Computed values

When Rh3Ti [Pm-3m, no. 221] is calculated with r2SCAN+rVV10, the density of states N(E) averaged over approximately EF ± 0.4 eV is 0.846 states/eV per atom.
When GePbC [I41md, no. 109] is calculated with PBEsol (remark: doubtful: the cell's symmetry or starting geometry may have kept it from a lower structure), the E_form is 0.94 eV per atom.
We ran r2SCAN on AlCoGe [Pnma, no. 62] and found that its E_form is -0.26 eV per atom.
When Nb2NaKO6 [Pmma, no. 51] (superlattice with 2/2 periodicity) is calculated with DD-r2SCANH (remark: doubtful: differences from other cells or methods may come from unequal k-meshes, smearings or other settings), the computed electronic band gap is 3.19 eV.
When Ba4Sr6PdPt [Pmmm] (1 + 1 superlattice) is calculated with MACE-MPA-0 (machine-learned potential), the E_form is -0.29 eV per atom.
We ran PET-OMat-S (machine-learned potential) on SrEu2Bi2 [P-3m1] and found that its bulk modulus is 29 GPa.
We ran PBEsol on NbZrC [P3m1, no. 156] (superlattice with 1/1 periodicity) and found that its density of states N(E) averaged over approximately EF ± 0.4 eV is 0.789 states/eV per atom.
When ScAlTe3 [Imm2] (1 + 1 superlattice) is calculated with HSE06 (remark: doubtful), the hole effective mass (harmonic mean over directions) is 1.137 m_0.
When Al2Co2Ge [P-3m1, no. 164] is calculated with r2SCAN, the average volume per atom is 13.2 Å3/atom.
When Au3GaTe2Se2 [Fmm2] (1 + 1 superlattice) is calculated with PBEsol, the E_form is -0.08 eV per atom.
We ran MACE-MPA-0 (machine-learned potential) on MgAsP [C222] (2 + 2 superlattice) and found that its average volume per atom is 22.8 Å3/atom.
When WZrSe4 [R3m, no. 160] (superlattice with 2/2 periodicity) is calculated with r2SCAN+rVV10, the C33 is 43.06 GPa, the C44 is 10.73 GPa and the ν_VRH is 0.265.
We ran MVS on LuGdO3 [P-3m1, no. 164] (superlattice with 2/2 periodicity) and found that its magnetization M is 1.40 μ_B/atom.
When InScN2 [P-421m, no. 113] (superlattice with 2/2 periodicity) is calculated with r2SCAN, the median ħω of optical transitions is 6.028 eV.
We ran PBEsol on Ni2BC [C2/m, no. 12] (superlattice with 2/2 periodicity) and found that its average volume per atom is 8.0 Å3/atom.
We ran r2SCAN on Ga2InAuLa [Imm2, no. 44] and found that its average volume per atom is 22.1 Å3/atom.